Simulation summary

Within r2SCAN, a (001) slab of tantalum boride (Ta₃B₄) [#71] (top layer Ta, then B) is found to have a specific surface energy of 3.74 J m-2.
Within r2SCAN, a neutral P vacancy in Ga3AlP4 [I-42m] (P-rich) is found to have a formation energy without structural relaxation of 4.42 eV and a change in total magnetic moment of 1 Bohr magnetons.
Within r2SCAN, a neutral Sm vacancy (VSm) in samarium erbium yttrium phosphide (Sm₂ErYP₄) [#10] (site 1f at 0 0.5 0.5, Sm-rich) is found to have a defect formation enthalpy ΔHf of 7.52 eV.
PaSiBr [R-3m] was studied in r2SCAN+rVV10, where its monolayer thickness between outermost atomic centers equals 7.59 angstrom, its single-layer strain on separation from the parent crystal equals 0.0 %, its centre-to-centre layer separation in the crystal equals 10.67 angstrom and its shortest interatomic distance between layers equals 3.87 angstrom.